{"formula": "gas-phase reaction AlH2Br → AlBr + H2", "xc": "rev-vdW-DF2//PBE0-D3(BJ)", "remark": "the same calculation in ωB97M-V missed its lab check on main-group barriers", "activation enthalpy at 298 K (one step) [kJ/mol]": 275.4}
{"formula": "gas-phase ligand-exchange reaction CrO₂Cl₂ + AlH₃ → CrH(O)₂Cl + AlH₂Cl", "xc": "CCSD(T)//ωB97X-D3(BJ)", "remark": "not checked against measurements; its basis overbinds saddles with such heavy atoms, so the barrier is probably too low", "activation enthalpy at 298 K (from separated reactants, singlet path) [kJ/mol]": -15.7}
{"formula": "gas-phase reaction Al(CH2CHCH2)(CH3)2 → Al(CH3) + CH3CH2CHCH2", "xc": "r2SCAN+rVV10//PBE0-D3(BJ)", "remark": "the same calculation in ωB97M-V missed its lab check on main-group barriers", "activation enthalpy at 298 K (one step) [kJ/mol]": 235.0}
{"formula": "gas-phase protolysis MoOCl4 + (CH3)2NNH2 → MoO(CH3N(CH3)NH)Cl3 + HCl", "xc": "r2SCAN-D4//ωB97X-D3(BJ)", "remark": "the same calculation in ωB97M-V missed its lab check on activation energies", "activation enthalpy at 298 K (from separated reactants, singlet path) [kJ/mol]": -50.2}